monoclinic hafnium dioxide, V_O-Hᵢ, O site surrounded by 3 Hf atoms averaging 2.08 Å away, m_tot(q = +3) = 0 μB, m_tot(q = +2) = 1 μB
functional: DFT (r2SCAN)
remark: one charge is never the lowest (negative U); the pair isn't bound at some charges; the host also self-traps holes; such energies were too low in their lab check
vertical emission energy for recombination of a valence band hole with the defect in charge state +2: 1.54 eV
vertical optical transition energy for hole ionization at q = +3: 3.92 eV